GaHf₄N₂Sn (P6̄m2) was studied in GGA-PBEsol, where its lowest optical phonon at the zone centre (negative if imaginary) equals 55.37 cm⁻¹.
A thin (0001)-oriented layer of In₃Rh₂ (thickness ≈ 11 Å, Cd substituted for the outermost In) was studied in WC, where its work function equals 3.97 eV.
The point defect Te_Ge in cubic indium germanate (1 out of 8) was studied in r2SCAN meta-GGA, where its lattice constant a equals 9.849 Å, its mean distance from the doped site to its 6 nearest neighbours equals 2.135 Å and its change in volume per atom equals 3.439 %.
The (110) face of AuMg₃Zn₂ (P4/mmm) (film thickness 7.0 Å) was studied in GGA-PBEsol (remark: doubtful: the cells may differ in a second way, such as a distortion that only some of them made, so their differences needn't come from the stated change), where its work function equals 4.11 eV.
A thin (100)-oriented layer of Hf₂MgNi₂ (slab thickness of about 7 Å, indexed in the ordered cell, Hf atoms nearest the surface replaced with Ti) was studied in HSE06 hybrid DFT (remark: doubtful), where its work function equals 3.96 eV.
Hf₂Rh₃Y (P4/mmm) was studied in r2SCAN+SOC, where its density of states within about 0.4 eV of the Fermi level equals 0.665 states/eV per atom.
The point defect Sbᵢ (q = 0) in AuPt₁₂Sb₃ (P4/mmm) (32-atom cell, μi = μi(pure element)) was studied in PET-OMAD-S (machine-learned potential) (remark: doubtful: the cell's symmetry or starting geometry may have kept it from a lower structure), where its defect formation energy equals 6.30 eV.
Within mTASK, Al₄Ga₄SSeTe₁₀ (P1) is found to have a calculated band gap of 1.35 eV.
Within PET-OMAD-S (machine-learned potential), Sc8As2Se5S (Immm) is found to have an energy of formation of -1.70 eV/atom.
The point defect Ge_Bi in BiLaRb₂Se₄ (P2/m) (1 out of 4) was studied in r2SCAN+D3(BJ)-ATM (remark: doubtful: it includes the strain energy of another functional's geometry), where its substitution energy equals 1.82 eV.
The point defect Alᵢ (q = 0) in AlCCrHf (P6̄m2) (simulation box of 32 atoms) was studied in HISS (remark: doubtful), where its net spin moment of the cell equals 18.02 μB.
Within DFT-LDA, the (100) face of tetragonal SFMO (I4/m) (film thickness 11.0 Å) is found to have a net moment of 0.40 μB/atom.
A thin (101̄0)-oriented layer of Mo₂Zn (thickness ≈ 12 Å, indexed as {211} in the underlying cubic cell) was studied in HSE06 hybrid DFT, where its work function equals 3.80 eV.
Within MACE-MPA-0 (machine-learned potential), the point defect V_S (q = 0) (site 1 of 3) in S₃SeSnTa (P3m1) (24-atom cell, μi = μi(pure element)) (remark: doubtful: it includes the strain energy of another functional's geometry) is found to have a defect formation energy of 2.43 eV.
Within GGA-PBEsol, trinickel boride (I4̄) is found to have an energy of formation of -0.26 eV/atom. Experimentally, Ni3B (orthorhombic, Pnma) has a formation enthalpy of -88.9 kJ/mol (298 K).
Within r2SCAN meta-GGA, the (001) face of B₂IrPt₂ (C2/m) (film thickness 10.8 Å) is found to have a work function of 5.02 eV.